Simulation summary

HSE06 on r2SCAN geometries run on amorphous InGaZnO4 generated with a cooling rate of 3 K/ps, O atom (bonded to 3 In and 1 Ga; 3.35 Å from the defect) at an O vacancy (charge +2; the missing O was bonded to 3 In; nearest metals In at 2.3 Å, In at 2.6 Å, In at 2.7 Å, Ga at 2.8 Å and Ga at 3.1 Å) (remark: such values missed their lab check; a learned potential made the glass) finished: quadrupole coupling C_Q of ¹⁷O = 4.18 MHz